crystal; symmetry; method; result
ZrPt₁₂In₃; P4/mmm; DFT (r2SCAN); "CIE L* 84; a* value -5; CIELAB b* 4; chroma (C*_ab) 6"
Ca₂In₃Ga; Pmm2; DFT (r2SCAN); "In 5s orbital occupancy per atom 1.1; occupied In 5s band centre relative to E_F -6.22 eV; In 5p orbital occupancy per atom 2.5; occupied In 5p band centre relative to E_F -2.72 eV; Ga 4s orbital occupancy per atom 1.2; occupied Ga 4s band centre relative to E_F -6.73 eV"
Pd7SnBi2As2; I4/mmm; DFT (r2SCAN); "Bader volume averaged over Pd sites 18.3 Å^3; Bader volume averaged over Sn sites 15.8 Å^3; Bader volume averaged over Bi sites 26.4 Å^3; Bader volume averaged over As sites 21.0 Å^3"
C₁₄H₁₆N₂O₄; Pc; r²SCAN+rVV10; "nearest-neighbour bond length d(H–O) 1.04 Å; nearest-neighbour bond length d(C–H) 1.08 Å; nearest-neighbour bond length d(C–O) 1.22 Å; nearest-neighbour bond length d(C–N) 1.34 Å; shortest C–C distance 1.38 Å"
Ag3MoBr2Cl6; C2/m; r²SCAN+U+rVV10; "Ag 4d contribution to N(E_F) in states per eV per Ag atom 0.25; Mo 4d contribution to N(E_F) in states per eV per Mo atom 0.11; Br 4p contribution to N(E_F) in states per eV per Br atom 0.35; Cl 3p contribution to N(E_F) in states per eV per Cl atom 0.11"
CsSc(SO₄)₂; P-3m1; DFT (r2SCAN); "average Bader charge of Cs 0.93 e; average Bader charge of Sc 2.25 e; average Bader charge of S 4.14 e; average Bader charge of O -1.43 e"
In4GeSb2Po; I-42m; r²SCAN+rVV10; "CIE L* 69; a* value 1; CIELAB b* 2; chroma (C*_ab) 3"
YScMo₂; P4mm; DFT (r2SCAN); "reflectance at a wavelength of 450 nm 50 %; reflectance at a wavelength of 550 nm 53 %; reflectance at a wavelength of 633 nm 53 %; reflectance at a wavelength of 650 nm 54 %"